Computed values

compound  symmetry  system  theory  result
MgY2(001) slab  Cmcm  slab thickness = 8.1 Å  hybrid DFT (HSE06)  electron work function 3.48 eV
YPt2Ge  Pnma  Si substituting for Ge, 1 in 8  DFT (PBEsol)  substitution energy E_sub -0.63 eV